DFT results

Q: What does N12-SX give for the HgCs2F4(001) surface (I4/mmm, #139) (14.2 Å slab)?
A: The electron affinity is 2.09 eV.

Q: What does r2SCAN+D3(BJ)-ATM give for a Sn_As center (site 1 of 2) in Al2In2PAs3 (Amm2, #38) (1 of 12 replaced)?
A: The calculated widest gap near the Fermi level is 0.432 eV and the calculated gap between filled and empty levels is 0.000 eV.